{"compound": "orthorhombic Zn3SSeTe(100) slab", "space_group": "Imm2", "system": "10.1-Å-thick slab", "method": "OFR2", "ionisation energy [eV]": 5.31}
{"compound": "triclinic GaS2", "space_group": "P-1", "system": "two-dimensional crystal, layer count 1", "method": "r2SCAN+D3(BJ)", "ionisation energy [eV]": 5.31}